{"compound": "AuAl₂", "space_group": "Fm-3m", "system": "vacancy-assisted Zr migration, substituting for Al, as a complex with a vacant Al site", "method": "r2SCAN meta-GGA", "remark": "not checked against measurements; activation energies built on it missed their lab check", "migration barrier in all three dimensions [eV]": 1.02, "E_saddle,max (solute hops) − E_min (solute–vacancy pair) [eV]": 0.68}
{"compound": "Mo₃Si", "space_group": "Pm-3n", "system": "vanadium hopping between interstitial positions", "method": "PBEsol on r2SCAN geometries", "remark": "not checked against measurements", "migration barrier in all three dimensions [eV]": 0.68, "solution energy at the highest saddle point, relative to bulk V [eV]": 6.90}
{"compound": "diffusion of the interstitial N along the coincidence interface of Al-terminated θ-CuAl2(001) with Ta-terminated WC-type TaN(0001)", "system": "3:15 coincidence cell, rotation angle 15°, TaN strained by 0.1% and -3.7%", "method": "RPBE", "remark": "the same calculation in r2SCAN missed its lab check; an idealized interface; some host atoms leave their sites in the lowest form", "migration energy along [010] [eV]": 1.71, "migration energy along [-100] [eV]": 1.71, "minimum migration barrier over directions, relative to the bulk value [eV]": 0.21, "migration barrier in the easiest direction minus the bulk's, plus the segregation energy [eV]": -0.26}
{"compound": "TiSi", "space_group": "Pnma", "system": "vacancy-assisted Ta migration, on the Ti site, paired with a V_Ti, axes b < c < a", "method": "optB86b-vdW on r2SCAN geometries", "remark": "not checked against measurements; activation energies built on it missed their lab check", "migration energy along [010] [eV]": 3.88, "upper bound on the migration barrier for three-dimensional diffusion [eV]": 4.35, "E_saddle,max (solute hops) − E_min (solute–vacancy pair) [eV]": 3.88}
{"compound": "Zr", "space_group": "P6₃/mmc", "system": "Be hopping between interstitial positions", "method": "PBEsol on r2SCAN geometries", "remark": "not checked against measurements; activation energies built on it missed their lab check", "migration barrier in all three dimensions [eV]": 0.60}
{"compound": "WN", "space_group": "Pm-3m", "system": "Nb hopping between interstitial positions", "method": "r2SCAN meta-GGA", "remark": "not checked against measurements; a lower path may be missing", "migration energy along [001] [eV]": 6.77, "upper bound on the migration barrier for three-dimensional diffusion [eV]": 7.56, "solution energy at the highest saddle point, relative to bulk Nb [eV]": 6.14}
{"compound": "cubic CaF₂", "system": "Ta hopping between interstitial positions, path: the lowest for long-range travel, charge +2", "method": "HSE06 hybrid DFT", "remark": "not checked against measurements", "migration barrier [eV]": 2.94, "activation volume for migration (positive when the barrier increases with pressure) [Å3]": 14.8}
{"compound": "RuAl", "space_group": "Pm-3m", "system": "vacancy-assisted Ir migration, substituting for Ru, as a complex with a vacant Ru site", "method": "RPBE on r2SCAN geometries", "remark": "not checked against measurements; activation energies built on it missed their lab check", "migration barrier in all three dimensions [eV]": 2.41, "E_saddle,max (solute hops) − E_min (solute–vacancy pair) [eV]": 2.41}
{"compound": "Ti₂AlC", "space_group": "P6₃/mmc", "system": "vacancy-assisted Ca migration, substituting for Al, as a complex with a vacant Al site", "method": "PBEsol on r2SCAN geometries", "remark": "not checked against measurements; a structure wasn't relaxed in its final electronic state; activation energies built on it missed their lab check", "barrier to migration parallel to the (001) plane [eV]": 0.82, "E_saddle,max (solute hops) − E_min (solute–vacancy pair) [eV]": 0.40}
{"compound": "TiN", "space_group": "Fm-3m", "system": "vacancy-assisted Os migration, substituting for N, as a complex with a vacant N site", "method": "RPBE on r2SCAN geometries", "remark": "not checked against measurements; activation energies built on it missed their lab check", "migration barrier in all three dimensions [eV]": 2.21, "E_saddle,max (solute hops) − E_min (solute–vacancy pair) [eV]": 0.48}
{"compound": "MoP", "space_group": "P-6m2", "system": "vacancy-assisted Ag migration, substituting for P, as a complex with a vacant P site", "method": "RPBE on r2SCAN geometries", "remark": "not checked against measurements; activation energies built on it missed their lab check", "barrier to migration parallel to the (001) plane [eV]": 1.68, "upper bound on the migration barrier for three-dimensional diffusion [eV]": 3.96, "E_saddle,max (solute hops) − E_min (solute–vacancy pair) [eV]": 1.44}
{"compound": "IrAl", "space_group": "Pm-3m", "system": "vacancy-assisted Zn migration, substituting for Ir, as a complex with a vacant Ir site", "method": "PBEsol on r2SCAN geometries", "remark": "not checked against measurements; an upper bound; activation energies built on it missed their lab check", "migration barrier in all three dimensions [eV]": 4.63, "E_saddle,max (solute hops) − E_min (solute–vacancy pair) [eV]": 1.08}
{"compound": "c-BN", "system": "Ge hopping between interstitial positions, path: the lowest for long-range travel, charge +2", "method": "HSE06 hybrid DFT", "remark": "not checked against measurements", "migration barrier [eV]": 5.01}
{"compound": "TiAlN₂", "space_group": "I4₁/amd", "system": "vacancy-assisted Bi migration, ordered compound, not a random alloy, X_N–V_N pair (X = migrating atom)", "method": "RPBE on r2SCAN geometries", "remark": "not checked against measurements; activation energies built on it missed their lab check", "barrier to migration parallel to the (001) plane [eV]": 3.20, "upper bound on the migration barrier for three-dimensional diffusion [eV]": 3.26, "E_saddle,max (solute hops) − E_min (solute–vacancy pair) [eV]": 2.38}
{"compound": "TaN", "space_group": "P-6m2", "system": "Sb migration by the vacancy mechanism, on N's site, paired with a vacancy of N", "method": "PBEsol on r2SCAN geometries", "remark": "not checked against measurements; a structure wasn't relaxed in its final electronic state; activation energies built on it missed their lab check", "barrier to migration parallel to the (001) plane [eV]": 4.47, "upper bound on the migration barrier for three-dimensional diffusion [eV]": 6.36, "E_saddle,max (solute hops) − E_min (solute–vacancy pair) [eV]": 4.47}
{"compound": "diffusion of the pair of substitutional Cl and a vacancy on Rh sites along the Σ3 (112)[1-10] symmetric tilt grain boundary in CsCl-type RhAl", "method": "DFT (PBEsol)", "remark": "not checked against measurements; a path might leave an antisite behind", "migration energy along [11-1] [eV]": 4.48, "minimum migration barrier over directions, relative to the bulk value [eV]": 0.55, "migration barrier in the easiest direction minus the bulk's, plus the segregation energy [eV]": -1.04}
{"compound": "VN", "space_group": "P-6m2", "system": "Cd hopping between interstitial positions", "method": "r2SCAN meta-GGA", "remark": "not checked against measurements", "barrier to migration parallel to the (001) plane [eV]": 1.45, "upper bound on the migration barrier for three-dimensional diffusion [eV]": 1.74, "solution energy at the highest saddle point, relative to bulk Cd [eV]": 17.42}
{"compound": "V₂AlC", "space_group": "P6₃/mmc", "system": "Be hopping between interstitial positions", "method": "optB86b-vdW on r2SCAN geometries", "remark": "not checked against measurements", "barrier to migration parallel to the (001) plane [eV]": 0.96, "upper bound on the migration barrier for three-dimensional diffusion [eV]": 3.40, "solution energy at the highest saddle point, relative to bulk Be [eV]": 2.77}
{"compound": "TiTaN₂", "space_group": "I4₁/amd", "system": "In hopping between interstitial positions, ordered alloy", "method": "RPBE on r2SCAN geometries", "remark": "not checked against measurements", "migration energy along [100] [eV]": 1.73, "migration barrier in all three dimensions [eV]": 2.11, "solution energy at the highest saddle point, relative to bulk In [eV]": 13.93, "relative energy of the true interstitial configuration, referenced to the most stable configuration with the atom on a host site [eV]": 0.32, "migration barrier for purely interstitial diffusion, without occupying a host lattice site [eV]": 1.84}
{"compound": "Ru₂Al₃", "space_group": "I4/mmm", "system": "Va_Al migration, native-atom diffusion, not impurity diffusion", "method": "PBEsol on r2SCAN geometries", "remark": "not checked against measurements; an upper bound; activation energies built on it missed their lab check", "barrier to migration parallel to the (001) plane [eV]": 0.81, "upper bound on the migration barrier for three-dimensional diffusion [eV]": 3.43}
{"compound": "TiSi₂", "space_group": "Cmcm", "system": "W hopping between interstitial positions, cell edges ordered a < c < b", "method": "optB86b-vdW on r2SCAN geometries", "remark": "not checked against measurements", "migration energy along [100] [eV]": 2.13, "barrier to migration parallel to the (010) plane [eV]": 2.17, "upper bound on the migration barrier for three-dimensional diffusion [eV]": 3.30, "solution energy at the highest saddle point, relative to bulk W [eV]": 6.39}
{"compound": "Ta", "space_group": "P4₂/mnm", "system": "Ir hopping between interstitial positions", "method": "r2SCAN meta-GGA", "remark": "not checked against measurements; activation energies built on it missed their lab check", "migration energy along [001] [eV]": 0.93, "migration barrier in all three dimensions [eV]": 1.21}
{"compound": "Re", "space_group": "P6₃/mmc", "system": "vacancy-assisted Be migration, substituting for Re, as a complex with a vacant Re site", "method": "RPBE on r2SCAN geometries", "remark": "not checked against measurements", "migration barrier in all three dimensions [eV]": 1.43, "E_saddle,max (solute hops) − E_min (solute–vacancy pair) [eV]": 1.14, "binding energy of the solute–vacancy pair (positive values mean binding) [eV]": 0.13}
{"compound": "diffusion of the Al self-interstitial along the coincidence interface of NiAl(110) with O-terminated α-quartz SiO2(0001)", "system": "15:8 coincidence cell, rotation angle 30°, SiO₂ strained by 2.9% and 0.8%", "method": "DFT (PBEsol)", "remark": "the same calculation in r2SCAN missed its lab check; an idealized interface", "migration energy along [001] [eV]": 1.49, "migration energy along [1-10] [eV]": 1.88}